C DB with three Si nearest neighbours near the interface of SiO₂/4H-SiC, polar faces, 0.8 Å into the 4H-SiC from interface 2, the C face, (000-1), of 4H-SiC against SiO2, total charge 0, reaction: C-H → bare C + H on a nearby anion by DFT (r2SCAN) (remark: one path at one site in one model; only H's modes are counted, with one too many at the saddle; the same calculation in HSE06 missed its lab check) → zero-point correction to the forward barrier (with hydrogen) 0.007 eV, zero-point correction to the forward barrier (with deuterium) 0.005 eV, zero-point correction to the reverse barrier (with hydrogen) 0.026 eV, zero-point correction to the reverse barrier (with deuterium) 0.018 eV, zero-point correction to the reaction energy (with hydrogen) -0.018 eV, zero-point correction to the reaction energy (with deuterium) -0.013 eV
Si DB with three O nearest neighbours near the Si(001)/SiO₂ interface (model #2), 2.6 Å into the amorphous SiO2 from interface 1, total charge 0, reaction: Si• + H2 → Si-H + H by DFT (r2SCAN) (remark: one path at one site in one model; the reactants have a lower arrangement; the products have a lower arrangement; only H's modes are counted; the same calculation in HSE06 missed its lab check) → zero-point correction to the forward barrier (with hydrogen) -0.121 eV, zero-point correction to the forward barrier (with deuterium) -0.086 eV, zero-point correction to the reverse barrier (with hydrogen) -0.044 eV, zero-point correction to the reverse barrier (with deuterium) -0.031 eV, zero-point correction to the reaction energy (with hydrogen) -0.078 eV, zero-point correction to the reaction energy (with deuterium) -0.055 eV